DFT results

transition-state theory on optB88-vdW//r2SCAN+rVV10 (no better than guessing on published processes) gives the initial uptake of dicarbonyl(cyclopentadienyl)(ethyl)ruthenium with no inhibitor on pristine TiN(100) against an amorphous SiO2 surface carrying 4.1 OH groups per nm² (precursor pressure of 10 Pa) (remark: r2SCAN+rVV10 missed its lab check on sticking probabilities; first steps on ideal surfaces, not a film's selectivity; one patch of a glass that a learned potential made; the slab has a lower form; this approach missed its lab check on selectivity; uptake on SiO2 is rough; uptake on TiN(100) may be too high) a log10 of the uptake rate on TiN(100) over that on SiO2 at 250 °C of 1.8 and a log10 of the uptake rate on TiN(100) over that on SiO2 at 350 °C of 1.5.